{"formula": "Mg2Ge2Se3Te3", "sg": "Cm", "case": "biaxial ε∥ = -2%, (001) plane", "xc": "rev-vdW-DF2", "DOS within ~0.2 eV of EF [states/eV per atom]": 0.176, "strain energy per atom [meV/atom]": 3.776, "direction-averaged in-plane stress σip (positive for tension) [GPa]": -1.118}
{"formula": "V5Cr3", "sg": "P4/mmm", "xc": "rSCAN", "reflectance R at λ = 589 nm [%]": 58.18, "refractive index at 589 nm": 3.987, "extinction coefficient at 589 nm": 3.642, "refractive index at 193 nm": 0.583, "extinction coefficient at 193 nm": 2.385}
{"formula": "MgZnPb", "sg": "P63/mmc", "xc": "LDA", "DOS within ~0.2 eV of EF [states/eV per atom]": 0.375}
{"formula": "WMo2Se6", "sg": "P-6m2", "case": "+3% biaxial strain in the (0001) plane", "xc": "DD-r²SCANH", "calculated Eg [eV]": 1.08}
{"formula": "CuZnScSe3", "sg": "Cm", "xc": "GGA-PBEsol", "remark": "doubtful", "CBM effective mass [mₑ]": 1.74}
{"formula": "carbon monoxide", "sg": "Pnma", "case": "pressurized to 0.5 GPa", "xc": "SCAN0", "onset energy of strong light absorption (abs. coeff. 10/μm) [eV]": 8.725, "extinction coefficient at 589 nm": 0.000}
{"formula": "ordered Si0.2Ge0.8", "sg": "R-3m", "case": "biaxial ε∥ = -2%, (11-20) plane", "xc": "HSE", "V/N [Å^3/atom]": 21.6}
{"formula": "CdAs2", "sg": "I4122", "case": "+1.6% biaxial strain in the (100) plane", "xc": "r²SCAN", "remark": "doubtful", "hole conductivity effective mass (directional harmonic mean) [mₑ]": 0.209, "measured": "unstrained CdAs2 (tetragonal, I4122): hole mass = 0.094 m_e (single crystal, longitudinal, cyclotron resonance)"}
{"formula": "TaNi2B4", "sg": "Immm", "case": "pressurized to 4.5 GPa", "xc": "HSE03", "DOS within ~0.2 eV of EF [states/eV per atom]": 0.278}
{"formula": "KLaCl4", "sg": "P4/mmm", "xc": "LAK", "heat of formation [eV/atom]": -2.71}
{"formula": "YFeB", "sg": "P4/nmm", "xc": "PBEsol+DMFT", "largest screened d-shell local moment in the paramagnetic phase [Bohr magnetons]": 0.441, "largest equal-time local magnetic moment of any d shell [Bohr magnetons]": 1.760, "ratio of the quasiparticle effective mass to the band mass": 1.337}
{"formula": "HgZnSSe", "sg": "P6_3mc", "xc": "HSE", "calculated smallest direct gap [eV]": 1.274}